At the r2SCAN+rVV10 level, AlPdKBr₆ in P2₁/m, #11 shows a density of 3.54 g/cm³, an energy above competing phases of 58 meV/atom and a cohesive energy of 3.12 eV/atom.
At the GGA-PBE level, MoCrLi₂F₈ in Cmmm, #65 shows a density of 3.63 g/cm³, an energy above competing phases of 47 meV/atom and a cohesive energy of 4.51 eV/atom.
At the r2SCAN meta-GGA level, TaNF in Pmmn, #59 shows a density of 9.05 g/cm³, an energy above competing phases of 176 meV/atom, a cohesive energy of 6.55 eV/atom and a states at Fermi level of 0.32 per eV per atom.
According to r2SCAN+rVV10, LaZnNS in P63mc has a density of 5.41 g/cm³, an energy above competing phases of -18 meV/atom and a cohesive energy of 4.87 eV/atom.
According to r2SCAN meta-GGA, V₂LaCaO₆ in R32, #155 has a density of 5.52 g/cm³, an energy above competing phases of 6 meV/atom, a cohesive energy of 6.41 eV/atom and a states at Fermi level of 0.19 per eV per atom.
At the r2SCAN meta-GGA level, Tc₂PrNaO₆ in Pmn2₁, #31 shows a density of 6.40 g/cm³ and an energy above competing phases of -23 meV/atom.
At the GGA-PBEsol level, Mn₂VH₂ in P3̄m1, #164 shows a density of 7.08 g/cm³ and a states at Fermi level of 0.54 per eV per atom.
According to r2SCAN meta-GGA, RuTaGe in Pnma, #62 has a density of 12.82 g/cm³, an energy above competing phases of 46 meV/atom, a cohesive energy of 6.44 eV/atom and a states at Fermi level of 0.65 per eV per atom.
At the r2SCAN meta-GGA level, BeCo₂Si₂ in P4̄c2, #116 shows a density of 5.60 g/cm³, an energy above competing phases of 196 meV/atom, a cohesive energy of 4.75 eV/atom and a states at Fermi level of 0.08 per eV per atom.
At the GGA-PBEsol level, LiV4S8 in P63/mmc shows a density of 3.60 g/cm³ and a states at Fermi level of 0.56 per eV per atom.
At the r2SCAN meta-GGA level, BeFe2O4 in Fd-3m shows a density of 4.73 g/cm³, an energy above competing phases of 190 meV/atom and a cohesive energy of 5.37 eV/atom.
According to r2SCAN meta-GGA, Mn₃GeC in Pm3̄m, #221 has a density of 6.48 g/cm³, an energy above competing phases of 40 meV/atom, a cohesive energy of 4.33 eV/atom and a states at Fermi level of 0.67 per eV per atom.